Ni₉Pt₂Co (P4/mmm, tetragonal) by PET-OMat-S (machine-learned potential) → ΔEf -0.04 eV atom⁻¹
Fe6Co5Ni (Pmmm) by GGA-PBEsol → ΔEf 0.00 eV atom⁻¹
SnCoAg₂ (P4/nmm, tetragonal), sheared by +2.4% between the [001] and [110] axes by PET-OMAD-S (machine-learned potential) → E(ε) − E(0) 1.080 meV per atom, σ_shear 0.892 GPa
PtSSe (C2/m, monoclinic), -0.8% biaxial strain parallel to (001) by PBE+D3(BJ) → atomic volume 18.2 Å3/atom
PdHg7 (Pmm2) by GGA-PBEsol → density of states within about 0.2 eV of the Fermi energy 0.327 states/eV per atom
Ni₂CoSi₆ (Cmmm, orthorhombic) by PET-OMat-S (machine-learned potential) → atomic volume 13.0 Å3/atom
ZrZn3 (Pm-3m) by PET-OMat-S (machine-learned potential) → bulk modulus 92 GPa
YF3 (Pnma), +4.5% biaxial strain in the (001) plane, other dimensions held by HSE06@PBE → theoretical minimum direct band gap 9.338 eV